{"compound": "gaseous BBr3(NHMe2)⁺", "system": "doublet, cation of: tribromo(dimethylamine)boron", "method": "ωB97X-D3(BJ)", "maximum Hirshfeld atomic spin population for Br": 0.49, "Hirshfeld spin population on the dimethylamine ligand": 0.01}